First-principles data

Q: What does MS2 give for SrInGaO4 (Imma)?
A: The theoretical minimum direct energy gap is 2.078 eV.

Task: estimate the r²SCAN result for La3Pt3InGaSn (Pm).
Answer: minimum first-shell coordination distance d_min of In 2.853 Å and first-shell In bond distance (max.) 3.496 Å

Q: What does PBEsol+SOC give for CoPd4Al5 (P4/mmm)?
A: The electronic density of states near the Fermi level (within about 0.2 eV) is 0.352 states/eV per atom, the largest local spin magnetic moment μ_spin is 0.619 Bohr magnetons and the highest atom-resolved orbital moment m_L in absolute value is 0.026 Bohr magnetons.

Task: estimate the r²SCAN result for Cd4ZnS5 (I-4m2).
Answer: E_onset (α = 10 μm⁻¹) 3.185 eV, R at 589 nm 19.55 %, real part of the complex refractive index at 589 nm 2.551, real part of the complex refractive index at 193 nm 2.377 and optical extinction coefficient at a wavelength of 193 nm 1.745

Q: What does PET-OMAD-S (machine-learned potential) give for In5BP4Sb2 (Pm) (remark: without LO-TO splitting)?
A: The maximum zone-center phonon frequency (no LO-TO splitting) is 640 cm⁻¹.

Task: estimate the HSE06+D3 result for C4Cl3CoO4Si (R3) (remark: without LO-TO splitting).
Answer: maximum zone-center phonon frequency (no LO-TO splitting) 2224 cm⁻¹

Task: estimate the r²SCAN result for Au5In (P4/mmm).
Answer: electronic density of states near the Fermi level (within about 0.2 eV) 0.332 states/eV per atom and relative energy E_rel (reference: R32 structure) 22.58 meV per atom

Task: estimate the r²SCAN result for Zr2V2C3 (R3m) (keeping the Ta2V2C3 lattice).
Answer: electronic density of states near the Fermi level (within about 0.2 eV) 0.410 states/eV per atom

Task: estimate the HSE result for Zr2ScN (P63/mmc).
Answer: theoretical band gap 0.00 eV

Task: estimate the DFT-LDA result for Ti4CoHg3 (P4/mmm).
Answer: electronic density of states near the Fermi level (within about 0.2 eV) 1.455 states/eV per atom and largest local spin magnetic moment μ_spin 0.000 Bohr magnetons

Q: What does optB88-vdW give for Pb2Ti4O9F2 (C2/m) ((010) in-plane biaxial strain of -1%)?
A: The CBM effective mass is 1.75 m₀.

Task: estimate the SG4 result for CsCaBi (P4/nmm) (3 GPa).
Answer: CBM effective mass 0.17 m₀